Computed values

hybrid DFT (HSE06) predicts that the (001) surface of PtPd8 in I4/mmm (5.8 Å film) has a work function of 5.26 eV. DFT (r2SCAN) predicts that a neutral Au-on-Pd antisite defect (Au(Pd)) in Ag4AuPd in C2/m (periodic cell with 36 atoms) has a mean outward shift of the defect site's first shell of neighbours of 0.020 Å and a largest shift of a host atom of 0.024 Å. LMBJ gives SrB2PbO6 in R-3 a theoretical widest gap near the Fermi level of 4.354 eV and a theoretical gap between filled and empty levels of 3.519 eV. rSCAN gives chalcopyrite silver aluminum sulfide an energy of formation of -0.94 eV per atom. hybrid DFT (HSE06) gives Cl substituting for S (next to 3 Ba, 1 Ca and 2 Sr) in Ba2SrCaS4 in P2/m (1 in 16) a theoretical widest gap near the Fermi level of 3.053 eV and a theoretical gap between filled and empty levels of 0.000 eV. DFT (LDA) predicts that a neutral O interstitial in BaRu2BP in I4mm (25-atom cell, from the pure elements) (remark: doubtful: it includes the strain energy of another functional's geometry) has a defect formation energy of -4.08 eV. DFT (r2SCAN) predicts that a (101)-oriented surface of Tl2Pd in I4/mcm (4.4 Å thick film) has a surface energy of 0.57 J/m². DFT (r2SCAN) predicts that a neutral Au-on-Sc antisite defect (Au(Sc)) (next to 4 Au, 4 Pt and 6 Sc) in Au3PtSc4 in Pmmm (periodic cell with 32 atoms) has a density of states within about 0.4 eV of the Fermi level of 0.591 states/eV per atom. DFT (LDA) predicts that a (11-20)-oriented surface of BiKSTe in R3m (4.3 Å thick film) has an electron affinity of 2.62 eV. PET-OMat-S (machine-learned potential) predicts that a neutral S-on-Se antisite defect (S(Se)) in In5AgS4Se4 in P-42m (28-atom supercell, elemental reference states) has a defect formation energy of -0.02 eV. r2SCAN+rVV10 predicts that a (11-20)-oriented surface of chromium dinitride in P-6m2 (8.0 Å thick film) (remark: doubtful: it includes the strain energy of another functional's geometry) has a surface energy of 2.81 J/m². r2SCAN+D3(BJ) gives a neutral In interstitial (In(i)) in Ga4In3As7 in R3 (periodic cell with 28 atoms) a theoretical widest gap near the Fermi level of 0.707 eV and a theoretical gap between filled and empty levels of 0.000 eV. hybrid DFT (HSE06) gives a (100) film of PtTe5 (about 10 Å thick, with Se for the outermost Te) a theoretical band gap of 0.00 eV. hybrid DFT (HSE06) predicts that calcium squarate in I4_1/amd has a volume of 13.6 Å³ per atom. DFT-PBEsol predicts that the (110) surface of SmRh in Pm-3m (9.7 Å film) has a surface energy of 1.01 J/m². DFT (r2SCAN) predicts that CuIn2Se3Cl in P1 has a lattice constant a of 5.705 Å, a lattice constant b of 5.902 Å and a lattice constant c of 7.024 Å.